First-principles data

## molybdenum/In2AsP (001) interface
r2SCAN results
specific interfacial energy: 0.690 J m-2

## HfSi2 on BeTe(110)
r2SCAN results
specific interfacial energy: 0.830 J m-2

## chromium/Ga2AsSb (001) interface
r2SCAN results
specific interfacial energy: 1.61 J m-2

## niobium diboride/In2AsP (001) interface
r2SCAN results
specific interfacial energy: 1.28 J m-2

## La5Si3/silicon (001) interface
r2SCAN results
specific interfacial energy: 0.137 J m-2

## TaSi2 on Ge(110)
r2SCAN results
specific interfacial energy: 1.34 J m-2

## Ir2Si on SiGe(110)
r2SCAN results
specific interfacial energy: -0.0330 J m-2

## thulium/indium phosphide (110) interface
r2SCAN results
specific interfacial energy: -3.82 J m-2

## rhodium germanide/aluminum phosphide (001) interface
r2SCAN results
specific interfacial energy: 1.13 J m-2

## NiSi2 on AlGaAs2(001)
r2SCAN results
specific interfacial energy: 0.365 J m-2

## pentatantalum trisilicide/germanium (001) interface
r2SCAN results
specific interfacial energy: 1.40 J m-2

## NiGa/germanium (001) interface
r2SCAN results
specific interfacial energy: 0.877 J m-2

## titanium/InGaP2 (110) interface
r2SCAN results
specific interfacial energy: -1.83 J m-2

## yttrium monosilicide/aluminum antimonide (001) interface
r2SCAN results
specific interfacial energy: 0.169 J m-2

## lanthanum/gallium antimonide (001) interface
r2SCAN results
specific interfacial energy: -3.97 J m-2

## Y3Si5 on InAlP2(110)
r2SCAN results
specific interfacial energy: -0.104 J m-2

## iridium oxide/germanium (001) interface
r2SCAN results
specific interfacial energy: -1.20 J m-2

## palladium silicide/germanium (111) interface
r2SCAN results
specific interfacial energy: 0.642 J m-2

## indium/InGaP2 (001) interface
r2SCAN results
specific interfacial energy: 0.419 J m-2

## osmium/beryllium telluride (110) interface
r2SCAN results
specific interfacial energy: 2.33 J m-2

## titanium aluminide/zinc telluride (001) interface
r2SCAN results
specific interfacial energy: 0.730 J m-2

## beryllium/Cd2SeTe (001) interface
r2SCAN results
specific interfacial energy: 1.57 J m-2

## Y3Si5/gallium antimonide (110) interface
r2SCAN results
specific interfacial energy: -0.129 J m-2

## cobalt disilicide/CdZnTe2 (110) interface
r2SCAN results
specific interfacial energy: 1.55 J m-2

## zirconium/In2AsP (110) interface
r2SCAN results
specific interfacial energy: -2.33 J m-2

## Er3Si5 on Ga2AsSb(001)
r2SCAN results
specific interfacial energy: 0.603 J m-2

## lithium/InAlAs2 (001) interface
r2SCAN results
specific interfacial energy: -2.60 J m-2

## niobium diboride/beryllium telluride (110) interface
r2SCAN results
specific interfacial energy: 1.49 J m-2

## Cr3Si on CdSe(000-1)
r2SCAN results
specific interfacial energy: 1.67 J m-2

## vanadium/CdZnTe2 (001) interface
r2SCAN results
specific interfacial energy: 0.742 J m-2

## cobalt aluminide/InGaAs2 (001) interface
r2SCAN results
specific interfacial energy: 1.33 J m-2

## Y3Si5/Cd2SeTe (110) interface
r2SCAN results
specific interfacial energy: -0.311 J m-2